Computed values

Task: estimate the HSE result for barium-site lanthanum (La_Ba) (5-fold site) in Ba5Al5Si (space group P-6m2) (1/15 substitution) (remark: doubtful: it includes the strain energy of another functional's geometry).
Answer: substitution energy -0.65 eV

Q: What does r²SCAN give for niobium-site arsenic (As_Nb) in β-Nb2C (1/18 substitution)?
A: The substitution energy is 3.47 eV.

Task: estimate the GGA-PBEsol result for neutral antisite silicon on the germanium sublattice (Si_Ge) in Zr2Ti2GeSi (space group P4mm) (24 atoms/cell).
Answer: mean density of states in a window of roughly ±0.4 eV centred on E_F 0.826 states/eV per atom

Task: estimate the GGA-PBEsol result for a neutral Ir vacancy in KIrS2 (space group R-3m) (28-atom cell) (remark: doubtful: the moment doesn't fit the electron count, so bands are partly filled on this k-mesh).
Answer: total magnetic moment per cell 0.791 Bohr magnetons and max. atomic spin moment m_s 0.051 Bohr magnetons

Q: What does r²SCAN give for the (10-10) surface of CeSn (space group P63/mmc) (3.8 Å film) (remark: doubtful)?
A: The mean density of states in a window of roughly ±0.2 eV centred on E_F is 1.696 states/eV per atom.

Task: estimate the PET-OMat-S (machine-learned potential) result for a neutral P vacancy (site 1 of 6) in In3Ga2AlP6 (space group Pm) (24-atom cell, from the pure elements).
Answer: formation enthalpy 2.33 eV

Task: estimate the GGA-PBEsol result for the (111) surface of Fe2Rh6B (space group Fm-3m) (13.4 Å film).
Answer: work function Φ 5.24 eV

Q: What does EAM (force field) give for Fe2Ni3Cu (space group P4/mmm)?
A: The volume per atom is 11.4 A^3/atom.

Task: estimate the HSE result for the (11-20) face of CsReF6 (space group R-3) (8.0 Å thin film).
Answer: max. atomic spin moment m_s 1.122 Bohr magnetons

Q: What does PET-MAD-S 1.6 (machine-learned potential) give for Ru5Pt2 (space group Immm) (remark: without LO-TO splitting)?
A: The highest Γ-point phonon frequency is 208 1/cm.

Task: estimate the r²SCAN+D3(BJ) result for Li2Y2IBr7 (space group Cm).
Answer: formation energy -2.15 eV per atom

Task: estimate the GGA-PBEsol result for magnesium-site gallium (Ga_Mg) in rock-salt MgSe (space group Fm-3m) (1/16 substitution).
Answer: substitution energy 2.24 eV